HISS run on a regular Si-Si bond with added H and OH near the interface of Si4O5N2 on Si(001), 0.1 Å into the amorphous Si4O5N2 from interface 2 (remark: one site in one model; a lower state of another sort isn't counted; a lower structure may be missing; its depth differs with its charge; not checked against measurements) finished: passivation reaction energy (negative if exothermic) exchanging atoms with H2 molecules and O2 molecules (Fermi level at mid-gap of Si) = -3.03 eV, passivation reaction energy (negative if exothermic) from H2O (Fermi level at mid-gap of Si) = -0.27 eV